Simulation summary

amorphous SiO2 with 4.1 OH/nm², reaction Ru(chd)(CO)3 → Ru(chd)(CO)2* + CO (Ru(chd)(CO)3 = tricarbonyl(1,3-cyclohexadiene)ruthenium) at a full inhibitor layer of acetic acid (bound by AcOH + OH* → C2H3O2* + H2O; 3.4 per nm²), 1.45 nm² supercell, gas pressure 10 Pa / transition-state theory on ωB97M-V//r2SCAN+rVV10 (remark: not checked against measurements; one patch of a glass that a learned potential made; the slab has a lower form; with estimated vibrations) / Arrhenius activation energy for reaction from the adsorbed state (250 °C): 1.46 eV / log10 of the rate constant from the adsorbed state in s⁻¹ at 250 °C: -0.1 / decadic logarithm of the reverse reaction rate constant, k in s⁻¹, at 250 °C: 9.5 / −k_B d ln k_des/d(1/T) of the gaseous product at 250 °C: 0.27 eV / log10 of the rate coefficient for desorption of the gaseous product in s⁻¹ at 250 °C: 10.9 / log10 of the reaction probability per surface collision at 250 °C: -11.5